r²SCAN run on Zr2Mn5Sn3 (Pmn21) finished: ρ_calc = 7.11 g/cm3, energy relative to the most stable decomposition products = 117 meV atom⁻¹, atomisation energy per atom = 3.89 eV per atom, D(EF) = 0.61 per eV per atom
HSE06 run on Fe3MoO6 (R-3) finished: computed minimum direct band gap = 0.80 eV, ρ_calc = 5.47 g/cm3
r2SCAN+rVV10 run on Ag2CuSbO4 (P-1) finished: ρ_calc = 7.13 g/cm3, energy relative to the most stable decomposition products = 110 meV atom⁻¹, atomisation energy per atom = 3.92 eV per atom, D(EF) = 0.17 per eV per atom
r²SCAN run on BaPdSc2O6 (P-31m) finished: ρ_calc = 4.48 g/cm3, atomisation energy per atom = 5.83 eV per atom
r²SCAN run on Y3Ni6N (P21/m) (remark: the magnetic order is undecided) finished: highest magnetic moment on any atom = 0.49 Bohr magnetons, saturation magnetization = 0.07 T, absolute spin polarisation at the Fermi level = 26 %, lowest energy among non-FM spin configurations, referenced to FM = 0.0 meV per magnetic atom
r²SCAN run on MnFeB4 (Cmmm) finished: E_f = -0.12 eV per atom
r2SCAN+rVV10 run on Sb4As2Te3 (P-3m1) finished: E_f = -0.04 eV per atom
r²SCAN run on TiV6Ga (F4132) (remark: the magnetic order is undecided) finished: highest magnetic moment on any atom = 0.97 Bohr magnetons, saturation magnetization = 0.01 T, absolute spin polarisation at the Fermi level = 8 %, lowest energy among non-FM spin configurations, referenced to FM = -7 meV per magnetic atom